Calculated properties

When O substituting for N in GaAlNSb (Cc) (1 in 8) is calculated with DFT (PBEsol), the substitutional energy is -1.90 eV.
When Se substituting for O (site 5 of 5) in Y2Si2O7 (P21/m) (1 in 28) is calculated with MACE-MPA-0 (machine-learned potential), the substitutional energy is 4.89 eV.